First-principles data

compound; space group; experiment; functional; result
rock-salt nickel monoxide; -; bulk modulus 199 GPa (bunsenite, 298 K, isothermal); r²SCAN; bulk modulus 218 GPa
monoclinic MgCd₂FeSn₂O₈; C2/m; -; r2SCAN+U; "theoretical density 6.19 g/cm³; energy relative to competing phases 6 meV/atom"
MnTiO2; I41/amd; -; r2SCAN+U; magnetization M 0.75 μ_B/atom
Ca2CuSe3; P4/nmm; -; r²SCAN; volume 25.0 A^3/atom